crystal	space group	functional	result
ZnIn2Se4	P-42m	vdW-DF3-opt1	hole mass (harmonic mean over directions) 0.245 m_e; shear modulus (Hill average) 20.34 GPa; Young's modulus (Hill average) 52.18 GPa; elastic constant C11 55.74 GPa; elastic constant C12 31.73 GPa
Al2SiSe	I-42d	revTPSS	hole mass (harmonic mean over directions) 0.578 m_e
PbGeSi2O8	Immm	DFT (PBEsol)	hole mass (harmonic mean over directions) 1.418 m_e; shear modulus (Hill average) 108.8 GPa; Young's modulus (Hill average) 281.0 GPa; Poisson's ratio (Hill average) 0.292; longitudinal speed of sound in a polycrystal 7.482 km/s
SnCdCs2I6	Fm-3m	WC	hole mass (harmonic mean over directions) 0.427 m_e